Calculated properties

[r²SCAN Berry phase and orbital centroids] h-BN with C substitutions at B sites (0,0), (1,0), (2,0) and N sites (-1,-1), (0,0), (1,-1) under an applied strain of (−1%, −1%): Stark dipole = 18.5 D